First-principles data

| Compound | Space group | System | Method | Result | measured |
|---|---|---|---|---|---|
| TiO₂ | Pnma, No. 62 | (010) surface, t_film = 5.7 Å | hybrid DFT (HSE06) | theoretical smallest valence-to-conduction band gap at the same k-point 5.059 eV | bulk TiO2 (anatase, I41/amd): smallest direct gap 3.5 eV |
| Cs2AgYCl6 | Fm-3m | Ba substituting for Y, 1 in 4 | DFT (r2SCAN) | net magnetic moment of the simulation cell (spin only) 1 μ_B; largest atomic spin magnetic moment 0.159 μ_B | - |
| HfZrTi2O8 | Cmm2 | N substituting for O (site 2 of 4), 1 in 16 | DFT (LDA) | cell length a 6.603 Å; length of lattice vector b 6.660 Å; lattice parameter c 6.153 Å; average bond length at the dopant site (3 nearest neighbors) 2.044 Å; change in cell volume per atom 0.854 % | - |
| PbMg | R3̄m, No. 166 | (112̄0) surface, t_film = 5.3 Å | DFT (PBE) | work function 3.71 eV | - |